Computed values

formula & space group & case & functional & remark & result \\
\hline
Ti2MoAl intermetallic & Fm-3m, #225 & - & GGA-PBEsol & - & compression modulus 160 GPa \\
Mg2Si2P3Sb & C2 & - & GGA-PBEsol & doubtful & mean electronic dielectric constant ε∞ 10.31; n∞ (orientational average) 3.211 \\
BaMgAg intermetallic & P-6m2, #187 & - & BLYP & - & cell volume per atom 34.6 Å3/atom \\
vanadium lead oxide (VPbO2) & R-3m, #166 & +1% [11-20] uniaxial strain & PBEsol+SOC & - & magnetization M 0.44 μB/atom \\
MgCu2SiSeTe3 & Cm, #8 & biaxial ε∥ = +1.5%, (001) plane & HISS & - & cell volume per atom 26.6 Å3/atom \\
MoNi5 intermetallic & P-1, #2 & - & LDA (VWN) & - & N(E) within ~0.4 eV of EF 1.031 states/eV per atom \\
CaMgS2 & P4/mmm & +3.6% biaxial strain in the (001) plane & PET-MAD-S 1.6 (machine-learned potential) & - & strain-induced change in total energy 22.94 meV atom⁻¹; mean in-plane normal stress in the tension-positive convention 4.532 GPa \\
CsRb3Co2O4 & Amm2 & - & SevenNet-l3i5 (machine-learned potential) & - & lowest q = 0 optical phonon frequency ν_opt (minus sign if imaginary) 42.39 cm^-1 \\